Calculated properties

Task: estimate the r2SCAN on r2SCAN+rVV10 geometries result for reacted XeF2 (split into FXe (on O) and F (on In)) on In2O3(111) (bixbyite, clean surface) (adsorbate coverage of 0.56 per nm²) (remark: other products may be lower).
Answer: adsorbate-induced VL shift vs. the surface before adsorption 0.34 eV

Q: What does RPBE//rev-vdW-DF2 give for SiHCl2 adsorbed on Si-terminated C54-TiSi2(111) precovered with 3.9 (Cp) per nm² (1.82 nm² cell) (remark: the same calculation in rev-vdW-DF2 missed its lab check on clean surfaces; the layer has a lower arrangement that the search missed)?
A: The formation energy relative to HCl(g), SiH4(g) and H2(g) is 0.01 eV.

Task: estimate the LC-ωPBE-D3(BJ)/SMD//B3LYP-D4 result for the aqueous oxidation of the Si-C bond in Si(OH)F2-CH2SiH3, a cluster model of SiC or SiCO, by H2O2 with F⁻ (cluster + 3 explicit waters, 1 mol dm⁻³ etchant as a preassociated complex, competing non-lowest path, multistep oxidation) (remark: this method missed its lab check).
Answer: largest free energy barrier at 25 °C measured from the reactants or any preceding minimum 149.6 kJ mol⁻¹

Task: estimate the HSE06 on r2SCAN geometries result for an O atom (neighbours Zn at 2.01 Å (which has 4 O), Zn at 2.02 Å (4 O), In at 2.17 Å (5 O), In at 2.36 Å (5 O); 2.58 Å from the defect) at an O vacancy (charge +2; the missing O was bonded to 2 In and 2 Zn; nearest metals In at 2.4 Å, In at 2.5 Å, Zn at 2.5 Å, Zn at 2.9 Å and Zn at 2.9 Å) in amorphous In-Zn-O with In:Zn = 1:3 (remark: such values missed their lab check; a learned potential made the glass; the sign means little, as η is near 1).
Answer: ¹⁷O quadrupolar coupling constant C_Q -2.24 MHz and EFG tensor asymmetry 0.83

Task: estimate the r2SCAN result for an H atom (neighbours Zn at 1.59 Å (which has 3 O), Zn at 1.73 Å (4 O), Ga at 2.13 Å (3 O); nearest O at 2.43 and 2.59 Å) at an O vacancy with one H 2.3 Å away (charge 0; as H on metal; the missing O was bonded to 1 Ga and 2 Zn; the metals nearest to the vacant site are Ga at 1.7 Å, Zn at 1.8 Å, Zn at 2.2 Å, Zn at 2.6 Å and Ga at 3.2 Å) in In-Ga-Zn oxide (amorphous, 1:3:6 metal atomic ratio) (remark: not checked against measurements; a learned potential made the glass; this form is never the stable one in HSE06).
Answer: A_iso(¹H) 216 MHz, weakest principal hyperfine coupling to the hydrogen-1 nucleus 212 MHz, second-strongest principal hyperfine coupling to the hydrogen-1 nucleus 214 MHz and largest-magnitude principal value of the ¹H hyperfine tensor 222 MHz

Q: What does HISS give for interstitial B near the Si(001)/Si4O5N2 interface (0.5 Å into the amorphous Si4O5N2 from interface 2, bonded to 1 O + 2 Si at charge +1, bonded to 1 N + 1 O + 1 Si at charge -1) (remark: one site in one model; includes a wider rearrangement of the stack; its depth differs with its charge; the same calculation in HSE06 missed its lab check)?
A: The effective correlation energy U (negative for negative-U behavior), charge state 0 is -0.12 eV.

Q: What does r2SCAN+rVV10 give for one H2O molecule in TiSi2O6 glass (at one cell's bottleneck, in a ring of 3 Ti, 6 Si and 9 O atoms, centred 2.05 Å from the nearest atom of the undisturbed glass, closest contact H to O 1.85 Å) (remark: a learned potential made the glass; bonds of the glass change; a lower path may be missing)?
A: The distance covered in the barrier-crossing hop is 2.8 angstrom, the largest shift in position of a glass atom from before to after the hop is 1.5 angstrom, the barrier height of that single hop above the higher of its two minima, at coarser numerical settings is 0.81 eV and the barrier height of that single hop above the lower of its two minima, at coarser numerical settings is 0.94 eV.

Q: What does transition-state theory on r2SCAN+rVV10 give for the reaction SiH2CH3* → SiH2* + CH3* (decomposition of an adsorbed fragment; the group's CH3 moves to a surface Si atom that is two bonds from its site, and its Si atom bonds to a surface Ge atom that is two bonds from its site) at the two atoms of one dimer (Si-SiH2CH3 and Si-H) on Si0.5Ge0.5(001)-(2×1) at the Si in-plane lattice parameter (ε = −2.0%), otherwise clean (surface supercell of 2.36 nm²) (remark: this method missed its lab check on barriers; a lower path may exist; a state with two lone dangling bonds may have a lower, spin-polarized form; may be too high, as neighbouring dimers tilt alike at a saddle; one random arrangement of the alloy; the reference surface relaxed to a lower form)?
A: The log10 of the rate constant in s⁻¹ at 400 °C is 3.0, the log10 of the rate constant in s⁻¹ at 600 °C is 5.0, the log10 of the rate constant in s⁻¹ at 800 °C is 6.4 and the log10 of the rate constant in s⁻¹ at 1000 °C is 7.3.

Q: What does G0W0@ωB97X-D3(BJ)//ωB97X-D3(BJ) give for gaseous AsMe2(OSiMe3) (name: dimethyl(trimethylsiloxy)arsine)?
A: The negative of the energy of occupied level 7 relative to vacuum, counted from the highest, degenerate levels grouped is 12.8 eV, the negative of the energy of occupied level 8 relative to vacuum, counted from the highest, degenerate levels grouped is 13.5 eV, the negative of the energy of occupied level 9 relative to vacuum, counted from the highest, degenerate levels grouped is 13.9 eV, the negative of the energy of occupied level 10 relative to vacuum, counted from the highest, degenerate levels grouped is 14.3 eV, the negative of the energy of occupied level 11 relative to vacuum, counted from the highest, degenerate levels grouped is 14.4 eV and the negative of the energy of occupied level 12 relative to vacuum, counted from the highest, degenerate levels grouped is 14.7 eV.

Task: estimate the rev-vdW-DF2 result for SiH3N(CH3)2 adsorbed on CsCl-type RuSi(110), Ru/Si termination, O precoverage 12.3 nm⁻² (A = 0.97 nm²) (remark: this method missed its lab check on clean surfaces; the surface itself rearranges; the layer rearranges into a lower form than its reference; an adsorbed state may be short-lived; it may split as it lands; the search may have missed a lower arrangement of the layer; may include a further rebuilding of the surface; it binds differently on the clean surface).
Answer: shift in adsorption energy vs. the clean surface (positive if weaker) 1.66 eV

Q: What does r2SCAN give for P_i in amorphous Ni50Zr50 (atom relaxed after insertion at the largest voids, unweighted mean over sites) (remark: a learned potential made the glass)?
A: The Q_B(P) at the TS of the lowest-E_a hop is -1.30 e, the P Bader volume in the transition state for the lowest-barrier migration hop is 18.7 Å^3, the P magmom at the transition state of the easiest hop is 0 μB and the distance between P and the closest neighboring atom at the saddle point of the lowest-barrier jump is 2.18 angstrom.

Q: What does PBEsol on HSE06 geometries give for zirconium-site aluminum adjacent to an oxygen-site vacancy in hafnium zirconate [No. 7] (polar orthorhombic phase, Hf and Zr in alternate (001) planes, charge 0, spin 1/2, on the O site with 2 Hf and 2 Zr at a mean 2.19 Å, about C1 symmetry, nucleus: Zr with 6 O at 2.04 to 2.24 Å, with the most spin) (remark: hardly checked against measurements for such a metal; the orbital term is left out, and may be large; the isotropic part lacks core polarization)?
A: The ⁹¹Zr dipolar hyperfine term T (A∥ = a_iso + 2T) is -13.6 MHz.

Task: estimate the r2SCAN+rVV10 result for the etch step (*N)2(*NH)SiH + HF(g) → (*N)2(*NH)SiF + H2(g) (HF replacing H) on β-Si3N4(0001) with 6.0 NH2 and 6.0 NH per nm² (1.50 nm² cell).
Answer: zero-point vibrational energy (ZPVE) correction to the barrier height from the adsorbed state -0.05 eV and vibrational zero-point correction to ΔE_ads of the unreacted molecule 0.05 eV

Q: What does r2SCAN+rVV10 give for the band of the C-C stretch of CH bonded to two C and Ru (mixed with the bend of CH bonded to two C and two Ru; bend of CH bonded to two C and Ru; the 2nd highest in wavenumber of 3 such; one mode per cell) at the reacting site after the step RuCp2 → C10H9Ru* + H* (RuCp2 dissociates at a C-H bond of a ring) on Ru(0001) covered by a quarter monolayer of hcp-hollow O in a (2×2) structure (simulation cell of 1.0 nm²) (remark: such values missed their lab check in r2SCAN+rVV10; the product may have lower forms)?
A: The harmonic wavenumber is 1330 1/cm and the harmonic frequency with H replaced by D is 1250 1/cm.

Q: What does r2SCAN+rVV10 give for the reaction Si-O + CH3OH → Si-OCH3 + H-O of one molecule with one Si-O bond in carbon-doped oxide (SiCOH) with one CH3 for every three Si (amorphous Si30C10O55H30 model) (at one 1.63 Å bond picked for a low product, with the attacked Si bonded to 3 O and 1 C, and the leaving O to 2 Si at an angle of 151° to the bond, with the molecule beside it, before it reacts) (remark: the glass is a bond-switching model)?
A: The Si–O distance (attacked atom to leaving atom) is 1.65 angstrom, the distance from the molecule-derived O to the attacked Si site is 3.48 angstrom, the O(molecule)–H(transferred) distance is 0.97 angstrom and the r(leaving O···transferred H) is 1.93 angstrom.

Q: What does r2SCAN give for a Zn atom (with a share of the trapped electrons; neighbours O at 1.93 and 1.97 Å; nearest metal Zn at 2.47 Å; 1.83 Å from the defect) at an O vacancy (charge 0; the missing O was bonded to 5 Zn; nearest metals Zn at 1.7 Å, Zn at 1.8 Å, Zn at 2.0 Å, Zn at 2.1 Å and Zn at 2.5 Å) in amorphous In-Zn-O with In:Zn = 1:2 (remark: a learned potential made the glass; it may ionize in a larger cell)?
A: The increase in s-electron count within the atomic sphere relative to the same atom without the defect is 0.09.

Q: What does HSE06 give for the aluminum interstitial in elemental silicon (defect charge +2, spin magnetic moment 1 μ_B)?
A: The interatomic separation r(Al-Si) for the 4 Si atoms closest to Al is 2.47 angstrom, the stretching force constant between aluminum and each of its 4 nearest silicon atoms is 5.1 eV/Å², the distance from Al to each of its 5th through 10th closest Si neighbors is 2.76 angstrom and the bond-stretching force constant k between Al and its 5th through 10th closest Si atoms is 1.9 eV/Å².

Task: estimate the r2SCAN result for interstitial H in Cu2O [Pn-3m] (net spin 1 μB at charge 0 and 0 μB at charge -1, in a metastable form at charge -1) (remark: one charge would lose its carrier to a band; this method missed its lab check).
Answer: trap level E_t − E_v (0/-1) 1.01 eV and trap depth E_c − E_t (0/-1) -0.22 eV

Task: estimate the r2SCAN result for rhenium [No. 194] (under uniaxial tension along [10-10], all other stress components relaxed) (remark: in r2SCAN the structure is unstable, or nearly so, even before it's strained).
Answer: lateral strain normal to both the tensile axis and [-12-10] at 1% elongation -0.2 %, lateral strain normal to both the tensile axis and [-12-10] at 2.5% elongation -0.6 %, lateral strain normal to both the tensile axis and [-12-10] at 5% elongation -1.3 %, lateral strain normal to both the tensile axis and [-12-10] at 7.5% elongation -2.0 %, lateral strain normal to both the tensile axis and [-12-10] at 10% elongation -2.8 % and lateral strain normal to both the tensile axis and [-12-10] at 12.5% elongation -3.6 %

Task: estimate the HSE06 on r2SCAN geometries result for an O atom (of a hydroxyl; neighbours Zn at 1.89 Å (which has 4 O), Zn at 1.98 Å (4 O); H at 0.970 Å; 0.97 Å from the defect) at interstitial H (charge -1; as a hydroxyl; nearest metals Zn at 2.4 Å, Zn at 2.4 Å, Zn at 2.6 Å, Zn at 2.7 Å and Zn at 3.2 Å) in amorphous Ga-Zn-O with Ga:Zn = 1:1 (remark: such values missed their lab check; a learned potential made the glass; metals trap two of the electrons; includes a lasting rearrangement of the glass; the sign means little, as η is near 1).
Answer: ¹⁷O quadrupolar coupling constant C_Q -6.31 MHz and EFG tensor asymmetry 0.97

Q: What does r2SCAN give for interstitial lithium diffusion in zirconium boride [No. 191]?
A: The QTAIM charge of Li in the ground-state configuration is 0.76 e, the m_Li, lowest-energy state is 0 μB, the relaxation volume Ω_rel of the lowest-energy state is 9.3 Å^3, the d_min(Li-B) in the lowest-energy configuration is 1.89 angstrom and the d_min(Li-Zr) in the lowest-energy configuration is 2.05 angstrom.

Task: estimate the r2SCAN with HSE06 band edges result for indium-site nickel in AlInP2 [No. 115] (using elemental reference phases for the atomic chemical potentials) (remark: not checked against measurements).
Answer: defect formation energy at mid-gap 1.37 eV and stable charge state q at midgap E_F -1 e

Task: estimate the r2SCAN result for arsenic-site oxygen adjacent to an arsenic-site vacancy in gallium monoarsenide (net magnetization 1 μB (q = -1), 0 μB (q = -2), metastable geometry for q = -1) (remark: one charge is never the lowest (negative U); the same atoms are lower as another defect).
Answer: configuration coordinate displacement ΔQ for the -1/-2 transition 8.17 amu^½ Å and ΔR_max between charge states -1 and -2 0.71 angstrom

Task: estimate the r2SCAN result for N on O's site next to Zr on Hf's site in HfO2 [Pca21] (charge +1, at a 3-fold site of O, C1 symmetry, atom: the defect's N, with 1 O, 3 Hf and 1 Zr as neighbours) (remark: the structure may be metastable in r2SCAN).
Answer: highest local vibrational mode (LVM) frequency with only this atom allowed to move 683 1/cm, Einstein-oscillator wavenumber ν̃_E for one atom vibrating along its second-stiffest axis in an otherwise rigid lattice 553 1/cm and lowest principal Einstein frequency of the atom with the rest of the lattice held fixed 431 1/cm

Q: What does rev-vdW-DF2 give for the band of the Mo-Cl stretch of Cl bonded to Mo (one mode per cell) at the reacting site after the step O-MoCl4* + BEt3 → O-MoEtCl3* + BEt2Cl (earlier: MoCl5 binds at O-H and loses Cl as HCl) on α-cristobalite SiO2(101) slab bearing 4.9 single silanols (≡Si-OH) per square nanometer of surface (simulation cell of 1.6 nm²) (remark: such values missed their lab check in r2SCAN+rVV10; the product may have lower forms; less sure, as it couples to atoms that were held)?
A: The harmonic wavenumber is 327 1/cm.

Task: estimate the r2SCAN result for an O atom (bonded to 1 In, 1 Ga and 1 Zn; 3.42 Å from the defect) at interstitial H (charge -1; as a hydroxyl; nearest metals Zn at 2.4 Å, Zn at 2.4 Å, Zn at 2.4 Å, Ga at 2.6 Å and In at 2.7 Å) in amorphous In-Ga-Zn oxide (In:Ga:Zn = 5:1:6) (remark: such values missed their lab check; a learned potential made the glass; it may ionize in a larger cell; metals trap two of the electrons, and in HSE06 such forms are almost never as stable as charge +1; includes a lasting rearrangement of the glass).
Answer: ¹⁷O quadrupolar coupling constant C_Q 3.83 MHz and EFG tensor asymmetry 0.55

Q: What does r2SCAN with semicore states give for a Zn atom (bonded to 4 O at 1.90 to 2.12 Å) in amorphous In-Zn-O with In:Zn = 1:5 (quenched structure 6, no defects) (remark: such values missed their lab check; a learned potential made the glass)?
A: The ⁶⁷Zn quadrupolar coupling constant C_Q is -26.1 MHz.

Q: What does HSE06 give for near-interfacial O_i defect in an a-HfO2/a-In2O3 stack (on the amorphous In2O3 side of interface 2 at 2.9 Å, 1 Hf + 2 In neighbours in the +1 state and 4 In in the -2 state) (remark: one site in one model; its depth differs with its charge)?
A: The total spin moment in charge state -1 is 1 μB, the d(O–In), shortest bond of the O atom, q = -1 is 2.064 angstrom, the IAO charge of the O atom, charge state -1 is -0.65 e and the max. Hirshfeld spin per atom (O, q = -1) is 0.51 μB.

Q: What does rev-vdW-DF2 give for SiH2CH3* on Si-terminated NiSi2(111) precovered by CH3* at 5.2 nm⁻² (A = 1.15 nm²)?
A: The net Bader charge of the adsorbate is 0.06 e, the adsorption-induced work function change is -0.08 eV and the upper end of the adsorbate's harmonic vibrational spectrum is 3017 1/cm.

Q: What does harmonic transition-state theory on rev-vdW-DF2 give for the reaction SiH* → H* + Si* on Si/Ti-terminated Ti5Si3(0001) (remark: this method missed its lab check on barriers; the program warned about an electronic state; the barrier may be too low, as DFT didn't follow the whole path)?
A: The log10 of the rate constant of the forward reaction in s⁻¹ at 200 °C is 10.6, the log10 of the rate constant of the forward reaction in s⁻¹ at 300 °C is 11.0, the log10 of the rate constant of the forward reaction in s⁻¹ at 400 °C is 11.3 and the log10 of the reverse reaction rate per site in s⁻¹ at unit coverages and 300 °C is 3.5.

Task: estimate the ωB97M-V//r2SCAN+rVV10 result for the reaction Al(CH3CN)* + 3 F* → AlF3(CH3CN)(g) at the added Al atom (originally bonded to 5 F) on α-AlF3(01-12) with an added AlF3 monomer (cell area 1.92 nm²) (remark: not checked against measurements; a state may be metastable).
Answer: energy cost of releasing the etch product from the surface into the gas phase 2.67 eV

Task: estimate the r2SCAN+rVV10 result for the etch step *Ti + *OH + HCl(g) → *Ti-Cl + H2O(g) (HCl turning OH into H2O; once the site has reacted with 1 HCl) on pristine (001) facet of anatase TiO2 (cell area 1.28 nm²) (remark: not checked against measurements; the surface is metastable, as it has a lower form).
Answer: energy of adsorption before the reaction step (negative if bound) -0.38 eV